Computed values

r²SCAN molecular dynamics predicts that the recoil ejection of F from the surface of α-cristobalite SiO2(101) with 4.9 single silanols per nm², then modified (added HF: 0.6 per nm²) (kick along the outward normal to the F atom, which has 1 F-Si bond to the surface and lies 1.62 Å below the highest atom, 1.63 nm² cell at 0 K) (remark: not checked against measurements) has a threshold recoil energy of 8.45 eV and a ratio of the threshold recoil energy to the frozen-atom removal energy of 1.18.
r²SCAN molecular dynamics predicts that the recoil ejection of HfF from the surface of initially bare amorphous HfO$_2$ surface modified by 0.8 added HF per nm² (T = 0 K, supercell area 1.19 nm², outward normal recoil of the whole HfF species, with its Hf atom 2.00 Å deeper than the topmost atom and 5 Hf–O bonds to the surface) (remark: not checked against measurements; may be off, as the trajectory didn't conserve energy well; a weaker kick sends it skimming sideways, and might free it in the end; a learned potential made the glass; the threshold for a recoil of one of its atoms alone could be quite different) has a threshold recoil energy (at which the Hf leaves as HfFO2) of 25.9 eV.
r²SCAN molecular dynamics gives the recoil ejection of C from the surface of 4H SiC (0001) slab with one H on every top Si atom (C atom held by 4 C-Si bonds to the surface, 2.10 Å below the outermost atom, recoil direction 50° from the outward normal with random open azimuth, 0.98 nm² cell, 0 K) (remark: not checked against measurements; it probably has to squeeze past another atom) a threshold recoil energy of 20.5 eV and a ratio of the threshold recoil energy to the frozen-atom removal energy of 1.55.
r²SCAN molecular dynamics gives the recoil ejection of Ga from the surface of adsorbate-free amorphous InGaZnO$_4$ (outward normal impulse on the gallium atom, bound to the surface via 4 oxygen neighbors and recessed 1.28 Å from the highest atom, 1.16 nm² simulation cell at 0 K) (remark: not checked against measurements; it probably has to squeeze past another atom; a learned potential made the glass) a threshold recoil energy of 14.7 eV and a ratio of the threshold recoil energy to the frozen-atom removal energy of 1.23.